Computed values

Within PBEsol ΔSCF on r2SCAN+rVV10 geometries, a surface Si atom (bonded to 3 Si, and to F of the adsorbate; 2.0 Å below the adsorbate-free surface's top heavy atom) beside reacted BF3 (split into CH3BF2 (with CH3 from the slab, with no bond to the surface) and F (on Si)) on Si(111) with CH3 chemisorbed on all top-layer Si atoms, one per atom (coverage 0.87 per nm²) (remark: its lab check passed, but had no case like this; other products may be lower) is found to have a core-level Si 2p3/2 binding energy (from the vacuum level of the adsorbate-free surface, calibrated to one measured line) of 104.29 eV and a core-level Si 2p3/2 binding-energy shift (relative to the substrate's own line) of 1.09 eV.